Calculated properties

| Crystal | System | Theory | net electric dipole at a pair distance of 0.7 Å [D] | net electric dipole at a pair distance of 0.8 Å [D] | net electric dipole at a pair distance of 0.9 Å [D] | net electric dipole at a pair distance of 1 Å [D] | net electric dipole at a pair distance of 1.1 Å [D] | net electric dipole at a pair distance of 1.2 Å [D] |
|---|---|---|---|---|---|---|---|---|
| an isolated pair of neutral O and Ne atoms | lowest electronic state found, positive if the Ne end is positive | scalar-relativistic r2SCAN | 4.54 | 4.11 | 3.84 | 3.57 | 3.25 | 2.88 |